First-principles data

Q: What does r2SCAN give for ScNi3Ge2 (P6_3/mmc, No. 194)?
A: The ρλ along the worst axis is 24.9 ×10⁻¹⁶ Ω m².

Task: estimate the r2SCAN result for Zr3Fe2Zn3 (P-62m, No. 189).
Answer: ρλ along the worst axis 43.2 ×10⁻¹⁶ Ω m² and transport spin polarization 31 %

Q: What does r2SCAN give for La2YbNiPt2Pb3 (Amm2, No. 38)?
A: The ρλ along the worst axis is 49.9 ×10⁻¹⁶ Ω m².

Q: What does r2SCAN give for La3ZnGa3 (C2/m)?
A: The ρλ along the worst axis is 44.6 ×10⁻¹⁶ Ω m² and the transport spin polarization is 6 %.

Q: What does r2SCAN give for Nb4ZnGaC2 (P-6m2)?
A: The ρλ along the worst axis is 58.8 ×10⁻¹⁶ Ω m².

Q: What does r2SCAN give for Pd5Cu2Zn2 (Cm, No. 8)?
A: The ρλ along the worst axis is 18.4 ×10⁻¹⁶ Ω m².

Task: estimate the r2SCAN result for Ca2Pd3As5 (Ibam, No. 72).
Answer: ρλ along the worst axis 46.4 ×10⁻¹⁶ Ω m²

Q: What does r2SCAN give for TaFe2Al5 (I4/mmm, No. 139)?
A: The ρλ along the worst axis is 41.5 ×10⁻¹⁶ Ω m².

Task: estimate the r2SCAN result for Ba4Cd3Tl (I4/mmm, No. 139).
Answer: ρλ along the worst axis 23.1 ×10⁻¹⁶ Ω m²

Q: What does r2SCAN+rVV10 give for Pr2Co2I (P6_3/mmc, No. 194)?
A: The ρλ along the worst axis is 55.7 ×10⁻¹⁶ Ω m² and the transport spin polarization is 24 %.

Task: estimate the r2SCAN result for Ti8Sn4ON3 (P-3m1).
Answer: ρλ along the worst axis 43.6 ×10⁻¹⁶ Ω m²

Q: What does r2SCAN give for Ti3TaC4 (Cmmm)?
A: The ρλ along the worst axis is 12.7 ×10⁻¹⁶ Ω m².

Task: estimate the r2SCAN result for ZrFe2Al5 (Cmme, No. 67).
Answer: ρλ along the worst axis 45.1 ×10⁻¹⁶ Ω m²

Task: estimate the r2SCAN result for V4Mo5 (C2/m).
Answer: ρλ along the worst axis 9.58 ×10⁻¹⁶ Ω m²

Task: estimate the r2SCAN result for Sc12Ni5Sn (Immm, No. 71).
Answer: ρλ along the worst axis 37.0 ×10⁻¹⁶ Ω m² and transport spin polarization 0.0 %

Q: What does r2SCAN give for ordered Mg0.5Zn0.5Ga7 (Cmmm, No. 65)?
A: The ρλ along the worst axis is 9.25 ×10⁻¹⁶ Ω m².